β-gallium(III) oxide (space group C2/m, #12), Ti-Si pair (Ti_Ga–Si_Ga), charge +1, spin 1/2, on the Ga site with 4 O at a mean 1.84 Å and the Ga site with 6 O at a mean 2.00 Å, about Cs symmetry, nucleus: Si with 4 O at 1.64 to 1.65 Å, part of the defect, 3.31 Å from the atom with the most spin
functional: r2SCAN on HSE06 geometries
net spin on the atom (in its Voronoi cell): 0.000 electrons

Si2H6* → SiH3SiH2* + H* step on an Rh(111) slab with 2.5 Me-amd per nm² already adsorbed, 1.57 nm² cell, Me-amd: N,N'-dimethylacetamidinate
functional: optB88-vdW//rev-vdW-DF2
remark: not checked against measurements; it may split as it lands; an adsorbate has partly split
reaction energy (each species adsorbed separately): -3.75 eV

SiO2 film on the Si(111) substrate, Si atom (bonded to 4 Si at 2.36 to 2.42 Å; 2.4 Å from the defect's centre; 1.5 Å into the Si from the interface) at a Si vacancy (charge -1; spin moment 1 μB; 0.9 Å into the Si from the interface) in a stack
functional: PBEsol ΔSCF on HSE06 geometries
remark: atoms' shifts narrowly missed their lab check; one small model of the interface; the mean of any spin-split line; the carrier is trapped on other atoms nearby; the frozen core made Si's shifts 12% too large in test molecules
core-level Si 2p binding-energy shift (relative to the mean line inside the Si without the defect): -0.47 eV

reaction NiCl2* → NiCl* + Cl* on Ni-terminated δ-Ni2Si(100) (axes b < a < c) precovered with 5.7 Cl per nm², 1.05 nm² cell
functional: optB88-vdW//rev-vdW-DF2
remark: the same calculation in rev-vdW-DF2 missed its lab check on clean surfaces' barriers; the saddle has no imaginary mode on a rigid slab
energy of the transition state relative to the gas-phase reactant: -2.50 eV
energy of the transition state less that on the clean surface, both relative to the gas: 1.04 eV

SiO2 on GaN(1-100), N vacancy with added 2 H (charge 0; spin moment 1 μB; 0.3 Å into the amorphous SiO2 from the interface; nearest its centre are O at 1.5 Å, H at 1.7 Å and H at 2.2 Å) in a stack
functional: PBEsol on HSE06 geometries
remark: atoms' shifts narrowly missed their lab check; one small model of the interface; atoms move off their sites; a lower structure may be missing
initial-state Ga 2p binding-energy shift caused by the defect (one atom 2.8 Å from the defect's centre, the higher in value of 2 sorts there): 0.02 eV
initial-state Ga 2p binding-energy shift caused by the defect (one atom 2.9 Å from the defect's centre): -0.13 eV
initial-state N 1s binding-energy shift caused by the defect (one atom 3.0 Å from the defect's centre): 0.18 eV
initial-state N 1s binding-energy shift caused by the defect (one atom 3.1 Å from the defect's centre): -0.04 eV
initial-state Si 2p binding-energy shift caused by the defect (one atom 3.2 Å from the defect's centre): -0.08 eV
initial-state N 1s binding-energy shift caused by the defect (one atom 3.5 Å from the defect's centre): -0.09 eV

gaseous RhCl5
functional: ωB97X-D3(BJ)
dipole moment: 1.66 D

first intermediate in the aqueous cleavage of the Si-Si bond of SiF3-SiF3 (a cluster model of silicon) by F⁻, 3 further explicit waters, etchant at 1 mol/L, associative path; at this point: adduct
functional: ωB97M-V/SMD//B3LYP-D4
Si-Si Wiberg bond order (bond to the leaving group): 0.80
intrinsic atomic orbital charge on the central Si: 1.63 e
intrinsic atomic orbital charge on the leaving Si: 1.55 e
Si-O Wiberg bond order (new bond): 0.70

the gas-phase dissociative ionization e⁻ + Fe(CO)3(py) → Fe(CO)3 + pyridine⁺ + 2 e⁻, py: pyridine
functional: ωB97M-V//ωB97X-D3(BJ)
remark: not checked against measurements
thermochemical threshold energy at 0 K: 10.43 eV

monoclinic zirconium dioxide (space group P21/c, #14), vacancy-Ga pair (Vac_O–Ga_Zr), charge 0, spin 1/2, on the O site with 3 Zr at a mean 2.09 Å, about C1 symmetry, nucleus: Zr with 6 O at 2.04 to 2.26 Å, with the most spin
functional: hybrid DFT (HSE06)
remark: this charge is never the stable one
net spin on the atom (in its Voronoi cell): 0.296 electrons
net s spin on the atom (in its PAW sphere): 0.028 electrons
net p spin on the atom (in its PAW sphere): 0.006 electrons
net d spin on the atom (in its PAW sphere): 0.119 electrons
net f spin on the atom (in its PAW sphere): 0.001 electrons

Nb2N (diniobium nitride) (space group P-31m, #162), Cr diffusing by the vacancy mechanism, on Nb's site, paired with a vacancy of Nb
functional: RPBE on r2SCAN geometries
remark: not checked against measurements; activation energies built on it missed their lab check
migration barrier (within the (001) plane): 2.67 eV
upper bound on the migration barrier (in all three dimensions): 3.23 eV
top of the highest hop in which the guest moves (above the lowest guest-vacancy pair): 2.67 eV

Dy2O3 (space group Ia-3), Se on O's site
functional: r2SCAN with HSE06 band edges + a polaron self-interaction correction
remark: a charge may not be stable
zero phonon line (electron capture at charge +1): 3.51 eV
relaxation energy (electron capture at charge +1): 1.18 eV
mean phonon energy (electron capture at charge +1): 50 meV
lower bound on the Huang Rhys factor (electron capture at charge +1): 23.8
classical barrier to nonradiative capture (electron capture at charge +1): 1.15 eV
emission width at 300 K (electron capture at charge +1): 0.66 eV

amorphous In-Zn oxide (In:Zn = 1:5), O atom (bonded to 2 In and 2 Zn; 3.89 Å from the defect) at interstitial H (charge -1; as a hydroxyl; nearest metals Zn at 2.4 Å, Zn at 2.6 Å, Zn at 2.7 Å, Zn at 2.9 Å and Zn at 3.0 Å)
functional: HSE06 on r2SCAN geometries
remark: such values missed their lab check; a learned potential made the glass; it may ionize in a larger cell; metals trap two of the electrons, and in HSE06 such forms are almost never as stable as charge +1
quadrupole coupling C_Q of ¹⁷O: 2.81 MHz

non-crystalline In-Zn oxide of metal composition In:Zn = 1:3, O atom (bonded to 1 In and 3 Zn; 2.78 Å from the defect) at an O vacancy (charge 0; the missing O was bonded to 1 In and 3 Zn; nearest metals Zn at 1.5 Å, Zn at 1.5 Å, In at 2.1 Å, Zn at 2.5 Å and Zn at 3.0 Å)
functional: DFT (r2SCAN)
remark: not checked against measurements; a learned potential made the glass; it may ionize in a larger cell; with the core hole its sign may differ
initial-state O 1s binding-energy shift (relative to its element's mean in the defect-free film): 0.28 eV
initial-state O 1s binding-energy shift (relative to the same atom without the defect): 0.14 eV

non-crystalline ZrSiO4, one Ar atom
functional: PBE0-D3(BJ) on r2SCAN+rVV10 geometries
remark: not checked against measurements; a learned potential made the glass
solution energy at the lowest site (from the free gas, negative if bound, median over 5 cells): 0.32 eV

intermediate in the aqueous cleavage of the Si-O bond of Si(CH2CH2CF3)(OH)2-OSiH3 (a cluster model of a low-k film or a silane's monolayer) by HF2⁻, 3 further explicit waters, etchant at 1 mol/L, associative path; at this point: adduct
functional: ωB97M-V/SMD//B3LYP-D4
Si-O Wiberg bond order (bond to the leaving group): 0.49
intrinsic atomic orbital charge on the central Si: 1.82 e
intrinsic atomic orbital charge on the leaving O: -1.02 e
Si-F Wiberg bond order (new bond): 0.47

clean W(110) surface after addition of 3.5 F/nm², recoil ejection of WF from the surface, kick along the outward normal to the group WF as a whole with ligands that it shared with its neighbours, which has 10 W-W and 1 F-W bonds to the surface and whose W lies 1.57 Å below the highest atom, 0.85 nm² cell at 0 K
functional: r2SCAN molecular dynamics
remark: not checked against measurements
outward kinetic energy left to the WF once it has escaped (estimated after a recoil of 11.69 eV): 0.29 eV
outward kinetic energy left to the WF once it has escaped (estimated after a recoil of 12.33 eV): 0.87 eV
outward kinetic energy left to the WF once it has escaped (estimated after a recoil of 15.1 eV): 3.56 eV

antipolar orthorhombic (Pbca) Hf0.5Zr0.5O2 with Se on 3.12% of the anion sites, stress-free, one quasi-random Hf16Zr16O62Se2 cell
functional: r2SCAN+rVV10
effective coordination number of Hf: 6.6
mean bond length of Hf: 2.141 Å
effective coordination number of Zr: 6.6
mean bond length of Zr: 2.156 Å
effective coordination number of O: 3.4
mean bond length of O: 2.145 Å

TiN (titanium nitride) (space group Fm-3m, #225), open-type step running in the [11-2] direction on the (111) facet with titanium termination, unreconstructed, one layer high, from the vicinal (243) surface with terraces 8.9 Å wide, second lowest-energy edge termination in PBEsol at midway chemical potentials, whose least coordinated atom is Ti with 2 neighbours, stoichiometric, for the Ti atom with 2 neighbours within 2.53 Å
functional: DFT (PBEsol)
outward displacement from the bulk site (normal to the vicinal surface): -0.19 Å
mean change in its bond lengths from the bulk: -7.2 %
centre of its occupied d states (relative to the Fermi level): -2.16 eV

non-crystalline In-Zn oxide of metal composition In:Zn = 1:2, O atom (bonded to 1 In and 4 Zn; to 1 In and 3 Zn without the defect; 3.07 Å from the defect) at an O vacancy (charge 0; the missing O was bonded to 2 In and 2 Zn; nearest metals Zn at 1.5 Å, Zn at 1.6 Å, In at 2.3 Å, In at 2.6 Å and Zn at 2.9 Å)
functional: DFT (r2SCAN)
remark: such values missed their lab check; a learned potential made the glass
quadrupole coupling C_Q of ¹⁷O: -1.06 MHz
field-gradient asymmetry η: 0.69

α-aluminum oxide, Ni interstitial, charge -1, spin 1/2, about C1 symmetry, nucleus: O with 4 Al at 1.79 to 2.15 Å, 2.72 Å from the atom with the most spin
functional: hybrid DFT (HSE06)
remark: this charge is never the stable one
net p spin on the atom (in its PAW sphere): 0.015 electrons

clean NiSi(010) (Pnma setting, b the shortest axis), surface Ni atom (bonded to 4 Si, and to O of the adsorbate; 0.2 Å above the adsorbate-free surface's top heavy atom) beside intact adsorbed Ti(OiPr)4, coverage 0.44 per nm²
functional: PBEsol ΔSCF on r2SCAN+rVV10 geometries
remark: its lab check passed, but had no case like this; the thin slab distorts; the surface is metastable, as it has a lower form; partly dissociated, with a bond stretched by over 18%; its calibration, in a metal, may not carry over
core-level Ni 2p3/2 binding energy (from the Fermi level, calibrated to one measured line): 852.96 eV

Ta4N5 (space group I4/m, #87), B bound to the Ta vacancy, B next to 3 N, including the vacancy's formation, B taken from B2H6 with release of H2, removed Ta referred to the pure element
functional: r2SCAN+rVV10 on rescaled r2SCAN geometries
remark: not checked against measurements
solution energy (without zero-point energy): 2.94 eV
solution energy (with zero-point energy from r2SCAN): 2.64 eV

SiO2/strained-Si0.5Ge0.5(001) (in-plane lattice constant of Si), O atom (bonded to 3 Si at 1.76 to 1.87 Å; 2.6 Å from the defect's centre; 1.6 Å into the Si0.5Ge0.5 from the interface) at interstitial H (charge +1; 0.4 Å into the amorphous SiO2 from the interface) in a stack
functional: HSE06 ΔSCF
remark: atoms' shifts narrowly missed their lab check; one small model of the interface; the alloy is an ordered stand-in; includes a wider rearrangement of the stack
core-level O 1s binding-energy shift (relative to the same atom without the defect): 2.12 eV

solid Y(phen)(acac)3, molecular crystal, space group P21/c, 4 formula units per primitive cell, hypothetical packing copied from the Er analogue
functional: PBE0-D4//rev-vdW-DF2
remark: the same calculation in rev-vdW-DF2 missed its lab check on differences between like compounds
static sublimation energy (no vibrations): 181.8 kJ/mol
sublimation enthalpy at 298 K (estimated as the static energy minus 2RT): 176.8 kJ/mol
D4 dispersion part of the static sublimation energy: 170.8 kJ/mol

one Ga atom on suspended single-layer 1H-MoTe2 with two vertically aligned Te vacancies, one per face
functional: rev-vdW-DF2 on r2SCAN+rVV10 geometries
remark: not checked against measurements; leaving the opening costs more; at its deepest site the atom has taken the place of one Mo, which it pushed off
barrier to pass through the sheet from its deepest site: 0.82 eV

ligand-cation channel of electron-impact ionization of Pt(OH)(Me-amd) vapor, giving rearranged Me-amd⁺, neutral Pt(OH) and 2 e⁻, Me-amd: N,N'-dimethylacetamidinato
functional: B2GP-PLYP-D3(BJ)//ωB97X-D3(BJ)
remark: not checked against measurements
thermochemical threshold energy at 0 K: 12.23 eV

initially bare ZrN(100), after adsorbing 2.4 F per nm², removal of one surface atom as ZrF(g), 0.84 nm² cell
functional: RPBE//r2SCAN+rVV10
remark: not checked against measurements; an upper bound
removal energy (at the easiest site found, with any ligands taken from the surface): 7.32 eV

aqueous Sc-O scission with H2O2 as the etching species (no O-O cleavage, ScCl2(H2O)-OSc(OH)2(H2O) cluster for Sc2O3), 3 further explicit waters, etchant at 1 mol/L, a path on which the metal first binds the new group
functional: ωB97M-V/SMD//B3LYP-D4
remark: this method missed its lab check; the change with temperature is unreliable; the metal has fewer neighbors than in many solids, so may react far more easily than its film; the metal may hold too few waters; ωB97M-V's barriers on metals are below measured ones; forms with a further bridge, which can be much lower, were left out
Gibbs energy barrier at 80 °C (largest rise from the reactants or any minimum reached first): 54.9 kJ/mol
log10 of the Eyring rate per bond in s⁻¹ (80 °C, 1 mol/L of etchant): 4.7

gas-phase reaction ZrCl2I2 + HI → ZrClI3 + HCl
functional: ωB97M-V//ωB97X-D3(BJ)
Eckart tunneling factor at the highest transition state (100 °C): 1.2
Eckart tunneling factor at the highest transition state (200 °C): 1.1
Eckart tunneling factor at the highest transition state (300 °C): 1.1
Eckart tunneling factor at the highest transition state (400 °C): 1.1

wurtzite aluminum nitride (space group P63mc, #186), vacancy-Zn pair (Vac_Al–Zn_Al), net spin 3 μB at charge +1 and 2 μB at charge 0
functional: HISS
remark: the same atoms are lower as another defect; the spin is unsure; may be a broken-symmetry spin state; such values missed their lab check
vertical emission energy if radiative (electron capture at charge +1): 4.66 eV
vertical photoionization energy (electron release from charge 0): 6.49 eV
vertical emission energy if radiative (hole capture at charge 0): 0.12 eV
vertical photoionization energy (hole release from charge +1): 1.95 eV

F/2H-MoS2 (adatom on a free-standing monolayer, ε_xx = ε_yy = +4%)
functional: r2SCAN+rVV10
remark: depends on the cell's size; not checked against measurements
binding energy of the free neutral atom to the sheet (positive if bound): 1.47 eV

bixbyite yttria, Zr-F pair (Zr_Y–F_O), charge +1, spin 1/2, on the Y site with 6 O at a mean 2.28 Å, about C1 symmetry, nucleus: Y with 6 O at 2.24 to 2.33 Å, 3.62 Å from the atom with the most spin
functional: hybrid DFT (HSE06)
remark: hardly checked against measurements for such a metal; the isotropic part lacks core polarization
principal ⁸⁹Y hyperfine value (smallest in size): -0.33 MHz
principal ⁸⁹Y hyperfine value (middle in size): -0.95 MHz
principal ⁸⁹Y hyperfine value (largest in size): -5.01 MHz